At the ωB97M-V/SMD//B3LYP-D4 with no outer waters level, the dication [Pt(C$_6$H$_5$N$_3$)(H$_2$O)$_3$]²⁺ in water (square planar, singlet, ligand bound by 1 ring N, protonated at ring N; ligand, in any protonation state: benzotriazole) shows an IAO-derived charge on the platinum atom of 0.94 e, an intrinsic atomic orbital charge on the benzotriazole ligand of 0.34 e, an average intrinsic atomic orbital (IAO) charge per coordinated water molecule of 0.24 e and a max q$_{IAO}$(H) of 0.460 e.